Simulation summary

With DFT-PBE, we obtain for the V-Re-Ir compound VReIr₆ (No. 187) (+0.75% biaxial strain parallel to (101̄0)) a density of states within about 0.2 eV of the Fermi level of 0.690 states/eV per atom, an energy relative to the unstrained cell of 3.435 meV/atom and a mean in-plane stress, positive in tension of 5.128 GPa.